DFT results

Q: What does LAK on r²SCAN geometries give for an In atom (with a share of the trapped electrons; neighbours O at 2.12, 2.16 and 2.25 Å; nearest metal Zn at 2.80 Å; 1.58 Å from the defect) at an O vacancy with one H 2.2 Å away (charge -1; as H on metal; the missing O was bonded to 2 In and 1 Zn; the metals nearest to the vacant site are In at 1.6 Å, Zn at 1.7 Å, In at 2.4 Å, Ga at 3.3 Å and In at 3.5 Å) in amorphous InGaZnO_x (In/Ga/Zn molar ratio 3/1/1) (remark: such values missed their lab check, which had only other elements; a learned potential made the glass; it may ionize in a larger cell; metals trap two of the electrons, and in HSE06 such forms are almost never as stable as charge +1)?
A: The C_Q(¹¹⁵In) is -355 MHz and the electric-field-gradient (EFG) asymmetry η is 0.69.

Task: estimate the HSE06 hybrid DFT result for oxygen vacancy with 2 incorporated hydrogen atoms near the interface of amorphous ZrO₂ on amorphous Al₂O₃ (in the amorphous Al₂O₃, 0.1 Å away from interface 1) (remark: one site in one model; a nearby site is lower; a lower state of another sort isn't counted; not checked against measurements).
Answer: Eb relative to 2 free H atoms (positive if bound), at fixed charge q = 0 6.13 eV

Task: estimate the ωB97M-V//ωB97X-D3(BJ) result for gaseous Mn(CH3S)Cp.
Answer: 2S+1 (ground state) 6

Q: What does harmonic transition-state theory on RPBE//rev-vdW-DF2 give for the reaction Si₃H₈* + Br* → SiH₃SiH₂SiH₂* + HBr* on Mo/Si-terminated tetragonal MoSi₂(110) (remark: a bond is so stretched that an adsorbate may be little more than its pieces)?
A: The log10 of the site-normalized backward rate constant in s⁻¹ at unit coverages, 300 °C is 11.8.

Task: estimate the r²SCAN on HSE06 geometries result for Al on Si's site next to Y on Hf's site in HfSiO4 [I41/amd] (charge -1, spin 1/2, about Cs symmetry, nucleus: Hf with 8 O at 2.11 to 2.27 Å, 4.27 Å from the atom with the most spin).
Answer: Voronoi spin population of the atom 0.000 electrons

Q: What does r²SCAN+rVV10 give for a shorted capacitor of polar (Pca21) Hf0.5Zr0.5O2 (001) between O-ended IrO2(100) electrodes (8 cation planes thick, ordered alloy, rutile IrO2 strained to fit the film, abrupt single-domain model, polarization counted from cubic fluorite, with 1/2 N added for each outermost cation at its top interface, polarized away from the top interface) (remark: not checked against measurements; an electrode reconstructed)?
A: The polarisation perpendicular to the film for its central atomic structure at E = 0, relative to Fm-3m fluorite is 39.3 μC cm⁻², the dielectric displacement at the film centre is 35.7 μC cm⁻² and the mid-film strain along the film normal, referenced to bulk with identical in-plane lattice constants is 0.4 %.

Task: estimate the rev-vdW-DF2 result for F diffusion into the Si-terminated TaSi₂(101̄2) surface (weakest-bound atom of a 9.8 atoms/nm² F adlayer (10 per supercell), from its preferred adsorption site to its preferred subsurface site in the top 2.15 Å, others still adsorbed) (remark: not checked against measurements; the layer reconstructs the surface, and other reconstructions may be lower; metastable, as a structure with a displaced host atom lies lower; a lower minimum on the outer side makes the barrier from there higher; the saddle leads to a state with another adatom moved).
Answer: overall barrier height excluding zero-point energy 3.17 eV, ZPE correction to Ea -0.01 eV and frequency prefactor evaluated at 300 °C 4.7e+12 s⁻¹

Task: estimate the HSE06 on r²SCAN geometries result for an O atom (neighbours Zn at 1.90 Å (which has 4 O), Zn at 1.97 Å (4 O), Zn at 1.99 Å (4 O), In at 2.17 Å (5 O); 2.78 Å from the defect) at an O vacancy holding one H (charge -1; as H on metal; the missing O was bonded to 1 In, 1 Ga and 1 Zn; nearest metals Zn at 1.7 Å, Ga at 1.7 Å, In at 2.3 Å, In at 2.8 Å and Zn at 3.2 Å) in amorphous InGaZnO_x (In/Ga/Zn molar ratio 2/1/3) (remark: such values missed their lab check; a learned potential made the glass; it may ionize in a larger cell; metals trap two of the electrons, and in HSE06 such forms are almost never as stable as charge +1; the sign means little, as η is near 1).
Answer: ¹⁷O quadrupole coupling constant (C_Q) -1.87 MHz and electric-field-gradient (EFG) asymmetry η 0.97

Q: What does RPBE//r²SCAN+rVV10 give for the reaction Si* + 2 In(CH3)3(g) → [2 In in Si's place, with 2 CH3 adsorbed]* + Si(CH3)4(g) at a top Si atom (originally bonded to 4 O) on amorphous SiO₂ containing 1.4 free OH per nm² (1.45 nm² supercell) (remark: not checked against measurements; a state may be metastable; another Si also takes a fifth neighbour, which the equation doesn't show; one patch of a glass that a learned potential made; the site is in a strained three-membered ring; the surface is metastable, as it has a lower form)?
A: The ΔE of the conversion reaction is -0.53 eV.

Q: What does HSE06 ΔSCF give for an O atom (bonded to 2 Si at 1.61 to 1.64 Å with an angle of 140°; 3.5 Å from the defect's centre; 0.8 Å into the amorphous SiO2 from the Si/SiO2 interface at the channel's lower face) at a Si dangling bond (backed by three Si) (charge 0; spin moment 1 μB; 0.7 Å into the Si from the Si/SiO2 interface at the channel's lower face) in a stack of ZrO₂/SiO₂ bilayer on (001) silicon (remark: atoms' shifts narrowly missed their lab check; one small model of the interface; the mean of any spin-split line)?
A: The EB(O 1s) − mean EB(O 1s, interior of defect-free a-SiO₂ on the upper channel face) is -0.76 eV.

Task: estimate the r2SCAN meta-GGA result for N_O at the perfect basal screw dislocation in ZnO [P6₃mc, hexagonal] (Burgers vector 1/3⟨11-20⟩, line along ⟨11-20⟩, core structure: shuffle set, in the middle of a six-membered ring, one defect per 12.9 Å of line) (remark: this method missed its lab check in Si).
Answer: Eb to the dislocation (Eb > 0 attractive), EF − E_VBM = 0.01 eV 0.51 eV and Eb to the dislocation (Eb > 0 attractive), EF − E_VBM = 1.19 eV 0.14 eV

Task: estimate the ωB97M-V/SMD//B3LYP-D4 result for the splitting of MoO₂(OH)-OMoO₂OH (model cluster for MoO₃) at its Mo–O bond by aqueous HF with two etchant molecules taking part (explicit solvation by 3 extra waters, 1 molar etchant in preassociated form, bond from metal to entering group formed first) (remark: this method missed its lab check; the change with temperature is unreliable; a lower path may exist; the metal has fewer neighbors than in many solids, so may react far more easily than its film; the metal may hold too few waters; ωB97M-V's barriers on metals are below measured ones; forms with a further bridge, which can be much lower, were left out).
Answer: Gibbs free energy barrier at 80 °C (largest rise from the reactants or any preceding minimum) 29.7 kJ mol⁻¹ and log10 of the reaction rate per bond in 1/s from the Eyring equation at 80 °C with the preassociated etchant complex at 1 M 8.5